{"formula": "intermetallic Sc₂Pt₉Ni", "sg": "P4/mmm", "case": "Ta on the Sc site, 1 in 4", "xc": "PBEsol+DMFT", "highest long-lived on-site d-electron moment in the paramagnetic (PM) phase [μ_B]": 0.597, "maximum short-time (τ = 0) d-shell moment [μ_B]": 1.100}
{"formula": "karelianite (V₂O₃)", "xc": "PBEsol+DMFT", "highest long-lived on-site d-electron moment in the paramagnetic (PM) phase [μ_B]": 1.642, "maximum short-time (τ = 0) d-shell moment [μ_B]": 2.067, "quasiparticle mass enhancement": 4.984}
{"formula": "inverse spinel NiFe₂O₄", "sg": "Imma", "xc": "PBEsol+DMFT", "highest long-lived on-site d-electron moment in the paramagnetic (PM) phase [μ_B]": 4.741, "maximum short-time (τ = 0) d-shell moment [μ_B]": 4.765}
{"formula": "intermetallic MnFe₂Pt₄Ni₄", "sg": "Immm", "xc": "PBEsol+DMFT", "highest long-lived on-site d-electron moment in the paramagnetic (PM) phase [μ_B]": 3.753, "maximum short-time (τ = 0) d-shell moment [μ_B]": 3.887}
{"formula": "NbCrN (niobium chromium nitride)", "sg": "P4/nmm", "case": "B on the N site, 1 in 8", "xc": "PBEsol+DMFT", "highest long-lived on-site d-electron moment in the paramagnetic (PM) phase [μ_B]": 0.166, "maximum short-time (τ = 0) d-shell moment [μ_B]": 1.949}
{"formula": "intermetallic MnCo₂Pb", "sg": "Fm3̄m", "xc": "PBEsol+DMFT", "highest long-lived on-site d-electron moment in the paramagnetic (PM) phase [μ_B]": 3.667, "maximum short-time (τ = 0) d-shell moment [μ_B]": 3.795}
{"formula": "Pd2AgZn", "sg": "Fm-3m", "case": "Fe substituting for Pd, 1 in 16", "xc": "PBEsol+DMFT", "highest long-lived on-site d-electron moment in the paramagnetic (PM) phase [μ_B]": 2.672, "maximum short-time (τ = 0) d-shell moment [μ_B]": 2.774}
{"formula": "Fe₂Zr₃Si₄ (iron zirconium silicide)", "sg": "C2/m", "case": "(010) face, 5.8 Å film", "xc": "PBEsol+DMFT", "highest long-lived on-site d-electron moment in the paramagnetic (PM) phase [μ_B]": 2.037, "maximum short-time (τ = 0) d-shell moment [μ_B]": 2.386}
{"formula": "W2Cr", "sg": "I4/mmm", "xc": "PBEsol+DMFT", "highest long-lived on-site d-electron moment in the paramagnetic (PM) phase [μ_B]": 0.089, "maximum short-time (τ = 0) d-shell moment [μ_B]": 1.840, "quasiparticle mass enhancement": 1.091}
{"formula": "CrNi7", "sg": "P-6m2", "case": "Au substituting for Ni (site 3 of 3), 1 in 21", "xc": "PBEsol+DMFT", "highest long-lived on-site d-electron moment in the paramagnetic (PM) phase [μ_B]": 2.433, "maximum short-time (τ = 0) d-shell moment [μ_B]": 3.042}
{"formula": "CrB₂ (chromium boride)", "sg": "R3̄m", "case": "(112̄0) face, 7.2 Å film", "xc": "PBEsol+DMFT", "highest long-lived on-site d-electron moment in the paramagnetic (PM) phase [μ_B]": 0.798, "maximum short-time (τ = 0) d-shell moment [μ_B]": 2.070, "quasiparticle mass enhancement": 1.580}
{"formula": "ZrFeCo4", "sg": "F-43m", "case": "neutral Fe-on-Co antisite, 24-atom cell", "xc": "PBEsol+DMFT", "highest long-lived on-site d-electron moment in the paramagnetic (PM) phase [μ_B]": 2.627, "maximum short-time (τ = 0) d-shell moment [μ_B]": 2.811}
{"formula": "Ca₂MnSbO₆", "sg": "C2/m", "case": "neutral O vacancy (3-fold site), 40-atom cell", "xc": "PBEsol+DMFT", "remark": "not the ground state", "highest long-lived on-site d-electron moment in the paramagnetic (PM) phase [μ_B]": 3.909, "maximum short-time (τ = 0) d-shell moment [μ_B]": 3.995}
{"formula": "MgMnBi₂S₄Br₂", "sg": "C2/m", "xc": "PBEsol+DMFT", "remark": "not the ground state", "highest long-lived on-site d-electron moment in the paramagnetic (PM) phase [μ_B]": 4.806, "maximum short-time (τ = 0) d-shell moment [μ_B]": 4.827}
{"formula": "Sc₄FeTe (scandium iron telluride)", "sg": "C2/c", "case": "(001) face, 7.6 Å film", "xc": "PBEsol+DMFT", "highest long-lived on-site d-electron moment in the paramagnetic (PM) phase [μ_B]": 0.151, "maximum short-time (τ = 0) d-shell moment [μ_B]": 1.764, "quasiparticle mass enhancement": 1.034}
{"formula": "intermetallic NbIr", "sg": "P2₁/m", "case": "(001) face, 4.9 Å film", "xc": "PBEsol+DMFT", "highest long-lived on-site d-electron moment in the paramagnetic (PM) phase [μ_B]": 0.086, "maximum short-time (τ = 0) d-shell moment [μ_B]": 1.733, "quasiparticle mass enhancement": 1.078}